Computed values

crystal	system	functional	remark	titanium 2p3/2 electron binding energy below the Fermi level after calibration against a single experimental peak [eV]
bare TiN(100) surface	surface Ti atom (bonded to 5 N, and to N of the adsorbate; 0.2 Å above the adsorbate-free surface's top heavy atom) beside intact adsorbed NO, coverage 0.86 × 10¹⁴ cm⁻²	r²SCAN ΔSCF on r²SCAN+rVV10 geometries	its lab check passed, but had no case like this; its calibration, in a metal, may not carry over	454.63
bare (001) surface of C54-TiSi2	surface Ti atom (bonded to 8 Si, and to Cl of the adsorbate; 0.1 Å above the adsorbate-free surface's top heavy atom; one of 2 alike) beside intact adsorbed ZrCl4, coverage 0.64 × 10¹⁴ cm⁻²	RPBE ΔSCF on r²SCAN+rVV10 geometries	its lab check passed, but had no case like this; the thin slab distorts; the surface is metastable, as it has a lower form; partly dissociated, with a bond stretched by over 18%; its calibration, in a metal, may not carry over	454.08